Computed values

compound; symmetry; system; functional; surface energy per unit area [J/m^2]
tetragonal SmPt2Si2; #129; (113) face; r2SCAN; 1.48